* (110) Al2AsBi surface (I-42d), 10.6 Å film: MS0 (remark: doubtful: it includes the strain energy of another functional's geometry) surface energy per unit area 0.66 J/m2
* (100) LiFeCl4 surface (I-4), 11.1 Å film: DFT (r2SCAN) surface energy per unit area 0.11 J/m2
* Ti2Co2In (P4/mbm), (101) surface, 10.7 Å film: HISS (remark: doubtful: it includes the strain energy of another functional's geometry) surface energy per unit area 2.22 J/m2
* HgSbP (P3m1), (11-20) surface, 5.8 Å film: DFT (r2SCAN) surface energy per unit area 0.30 J/m2
* (101) Hf4ZnGa surface (P4/mcc), 6.1 Å film: PET-OMat-S (machine-learned potential) surface energy per unit area 1.71 J/m2
* SrLa2 (P-3m1), (10-10) surface, 6.6 Å film: DFT-PBEsol surface energy per unit area 0.72 J/m2
* TiSiSb (P4/nmm), (100) surface, 7.2 Å film: vdW-DF-cx (remark: doubtful: it includes the strain energy of another functional's geometry) surface energy per unit area 1.73 J/m2
* MnRh2Al3 (P4/mmm), (110) surface, 8.3 Å film: DFT (r2SCAN) (remark: doubtful) surface energy per unit area 1.92 J/m2